DFT results

Within PET-OMAD-S (machine-learned potential), hexagonal TaMo3C2N2 [P-6m2, hexagonal] is found to have an elastic stiffness coefficient c44 of 222.2 GPa, a νH of 0.235, a polycrystalline longitudinal sound velocity of 7.627 km/s, a shear sound speed (polycrystalline) of 4.488 km/s and an elastic-constant Debye temperature TD of 682.0 K.